First-principles data

When Co3RbO6 (No. 12) is calculated with r2SCAN, the ΔH_f is -1.38 eV/atom.
When WTi3 (No. 11) is calculated with r2SCAN, the V/N is 16.8 Å3/atom.
We ran HSE06 on alpha-SrCN2 and found that its calculated E_gap is 4.80 eV.
We ran HSE06 on Ti2La2O7 (No. 36) and found that its calculated E_g^dir is 4.61 eV. Experimentally, Ti2La2O7 (monoclinic perovskite, P21) has a band gap of 3.8 eV.
We ran r2SCAN on a neutral silicon vacancy in ordered Ge0.5Si0.5S2 (No. 82) (Si-rich chemical potentials) and found that its formation energy E_f is 4.44 eV.
When Pb3Na2Br8 (No. 12) is calculated with r2SCAN+rVV10, the ΔH_f is -1.24 eV/atom.
We ran band alignment (HSE06, as a correction to r2SCAN+rVV10) on the (010) surface plane of Zn3TeSe2 (No. 9) and found that its lower of the electron and hole barriers from rutile TiO2 at the HSE06 level is -2.35 eV, its hole barrier height from rutile TiO2 (HSE06) is -2.35 eV and its HSE06 conduction band offset at the most stable surface relative to rutile TiO2 is 1.31 eV.
When the (111) surface plane of MnCd8Hg3Te12 (No. 1) is calculated with r2SCAN+rVV10, the surface energy σ is 0.43 J/m².
When monoclinic ZrLi2O3 (No. 15) is calculated with r2SCAN, the bulk modulus B_0 is 110 GPa.
When AgGeAsSe (No. 160) is calculated with r2SCAN+rVV10, the bulk modulus B_0 is 61 GPa.
When Ca2BaO3 (No. 164) is calculated with r2SCAN0, the V/N is 15.9 Å3/atom.
We ran r2SCAN+rVV10 on InPb6Te8 (No. 148) and found that its modulus of elasticity in shear is 4 GPa and its Young's modulus is 11 GPa.
We ran r2SCAN+rVV10 on Ga5CuSe8 (No. 5) and found that its net magnetic moment μ is 0.00 Bohr magnetons per atom.
When the (20-1) surface plane of GaZnMg (No. 12) is calculated with r2SCAN, the E_vac − E_F is 3.80 eV.
We ran vdW-DF-cx on 1T-CrTe2 and found that its D_calc is 6.89 g/cc, its decomposition energy ΔE_d (compound minus competing phases) is -17 meV atom⁻¹ and its DOS(E_F) is 0.49 per eV per atom.
When Ni9MgLu2 (No. 160) is calculated with r2SCAN, the V/N is 13.2 Å3/atom.